Simulation summary

## an O vacancy with added N near the interface of amorphous SiO2 on amorphous InGaZnO4 (model 2), 1.7 Å into the amorphous SiO2 from interface 1
DFT-HSE06 results
remark: one site in one model
net spin magnetic moment in charge state 0: 1 Bohr magnetons
nearest-neighbor distance of the N atom, to Si, charge state 0: 1.71 Å
intrinsic atomic orbital (IAO) partial charge of N in charge state 0: -0.79 e
largest Hirshfeld-projected spin on any one atom, an N atom, charge state 0: 0.76 Bohr magnetons

## C vacancy near the interface of SiO2 on 4H-SiC(11-20), distance to interface 2: 3.8 Å, within 4H-SiC, site coordination: 4 Si
DFT-HSE06 results
remark: one site in one model
net spin magnetic moment in charge state -1: 1 Bohr magnetons
closest Si–Si distance across the vacancy at charge -1: 2.54 Å
largest Hirshfeld-projected spin on any one atom, an Si atom, charge state -1: 0.32 Bohr magnetons